intermetallic Cs2LiBi in No. 63, bismuth-site arsenic, on 1 of 8 sublattice sites; r2SCAN meta-GGA; substitution energy 0.03 eV
tantalum niobium vanadium nitride (Ta2NbVN4) in No. 187, nitrogen-site boron (next to 3 Ta and 3 V), on 1 of 16 sublattice sites; HSE06 hybrid DFT (remark: doubtful: it includes the strain energy of another functional's geometry); substitution energy 2.83 eV